{"compound": "monoclinic ZrO2", "space_group": "P21/c", "system": "vacancy of Zr, charge -3, spin 1/2, about C1 symmetry, nucleus: Zr with 7 O at 2.06 to 2.28 Å, 4.08 Å from the atom with the most spin", "method": "HSE06", "remark": "this charge is never the stable one", "e²qQ/h (⁹¹Zr) [MHz]": -22.4, "electric field gradient asymmetry parameter": 0.40, "net unpaired spin inside the atomic Voronoi polyhedron [electrons]": 0.007, "l = 0 projected spin population in the atom's PAW sphere [electrons]": 0.002, "N_p↑ − N_p↓ in the atom's PAW sphere [electrons]": 0.001, "atomic d spin population ρ_d (PAW sphere) [electrons]": 0.003}